| formula | space group | functional | mean spacing of neighbouring layers [Å] |
|---|---|---|---|
| In3GaSe3S | Pm | r2SCAN+D3(BJ) | 8.261 |
| ordered W₀.₅Mo₀.₅S₀.₅Te₁.₅ | No. 12 | rVV10 | 6.958 |
| HfTaS₂Se₂ | No. 10 | PBE+D3(BJ) | 5.947 |
| ordered W₀.₅Mo₀.₅Te₂ | No. 8 | PBE+D3(BJ) | 6.857 |
| In5GaSe6 | Cm | r2SCAN+D3(BJ) | 8.388 |
| HfSSe | P21/m | r2SCAN+D3(BJ) | 6.085 |
| AgCuF₄ | No. 14 | PBE+D3(BJ) | 2.852 |
| Sb₄As₃Br₃ | No. 12 | PBE+D3(BJ) | 9.384 |
| ordered Zr₀.₅Ti₀.₅S₃ | No. 6 | PBE+D3(BJ) | 8.706 |
| SnGeS2Se2 | Pm | PBE+D3(BJ) | 5.863 |
| Bi₅SbTe₉ | No. 8 | r2SCAN+D3(BJ) | 10.46 |
| ordered Hf₀.₅Zr₀.₅STe | No. 6 | PBE+D3(BJ) | 6.227 |